rhombohedral BiS2Tl in R3m
functional: DFT-r2SCAN
net magnetic moment: 0.00 μB/atom

orthorhombic RbSe6Th2 in Immm
functional: r2SCAN+rVV10
width of the hyperbolic range of photon energy: 1.53 eV
chroma C*: 10
lightness L*: 61
redness a*: 4
yellowness b*: 10
least plasma energy over polarisations: 0.12 eV